{"formula": "ZnTeO₄", "sg": "#82", "xc": "r²SCAN", "magnetic moment [Bohr magnetons per atom]": 0.00}
{"formula": "TbMgAl₆", "sg": "#225", "xc": "r²SCAN", "remark": "4f moments left out", "magnetic moment [Bohr magnetons per atom]": 0.00}